Calculated properties

formula, space group, system, theory, remark, result, observed
tetragonal Ni2AuCu3, "P4/mmm, no. 123", -, HISS, -, computed bandgap 0.00 eV, -
tetragonal ordered Si0.875Ge0.125, "I-42m, no. 121", -, r2SCAN, -, min. optical phonon freq. at Γ (imag. as negative) 138.9 cm-1; average κL at room temperature 61.62 W/m-K; κph(300 K) perpendicular to the c axis 63.22 W/m-K; c-axis component of the lattice thermal conductivity tensor at room temperature 58.43 W/m-K; isotropic average of the lattice thermal conductivity tensor at room temperature in the absence of isotopic disorder 68.10 W/m-K, -
Ruddlesden-Popper Ba2ZrO4, -, -, PBEsol, without LO-TO splitting, ω_max(Γ) 532 cm-1, -
triclinic TlTeH, "P-1, no. 2", -, r²SCAN+rVV10, -, V/N 29.6 A^3/atom, -
TiIrCoAl, F-43m, -, PET-OMat-S (machine-learned potential), -, longitudinal sound velocity vl (polycrystalline) 5.390 km s⁻¹; transverse sound velocity vt of the polycrystalline aggregate 2.689 km s⁻¹; Debye characteristic temperature from elastic data 376.1 K, -
Pt5Al, P-62m, on the lattice of Pt5In, r²SCAN-L, -, computed bandgap 0.00 eV, -
monoclinic CaGeCl4, "C2/m, no. 12", -, rVV10, -, highest Γ-point phonon frequency of the simulation cell 272.5 cm-1, -
tetragonal Sc2RuPd, "P4/mmm, no. 123", -, HSE06, -, B0 135 GPa, -
hexagonal CaCdOTe, "P63mc, no. 186", -, PBEsol, -, elastic constant C13 35.27 GPa; elastic constant C33 76.87 GPa; elastic constant C44 22.82 GPa; Poisson's ratio νH in the Hill approximation 0.309; longitudinal sound velocity vl (polycrystalline) 3.937 km s⁻¹; transverse sound velocity vt of the polycrystalline aggregate 2.070 km s⁻¹, -
orthorhombic ZrPtPdIn, "Imm2, no. 44", -, PBEsol, -, density of states within about 0.4 eV of the Fermi energy 0.574 states/eV per atom; highest Γ-point phonon frequency of the simulation cell 189.2 cm-1, -
tetragonal RbCs2NbO4, "I-42m, no. 121", -, SevenNet-0 (machine-learned potential), -, elastic constant C44 5.40 GPa; Poisson's ratio νH in the Hill approximation 0.371; longitudinal sound velocity vl (polycrystalline) 2.897 km s⁻¹; transverse sound velocity vt of the polycrystalline aggregate 1.313 km s⁻¹; Debye characteristic temperature from elastic data 145.9 K, -
orthorhombic ScMoN3, "Cmcm, no. 63", -, r2SCAN, -, transverse sound velocity vt of the polycrystalline aggregate 3.684 km s⁻¹; Debye characteristic temperature from elastic data 535.1 K, -
rhombohedral Ba2CuO2Br, "R-3m, no. 166", -, vdW-DF2, -, heat of formation -2.45 eV per atom, -
Ca3Nb2O8, C2/m, -, HSE06, -, computed bandgap 5.79 eV, -
wurtzite BeSe, -, "(11-20)-plane biaxial strain: +3%, cell clamped out of plane", HSE06, -, computed minimum direct energy gap 4.670 eV, "unstrained BeSe (zincblende, F-43m): smallest direct gap 5.5 eV (direct gap at zone centre)"
La2S2HF, P-6m2, -, SevenNet-l3i5 (machine-learned potential), -, heat of formation -2.35 eV per atom, -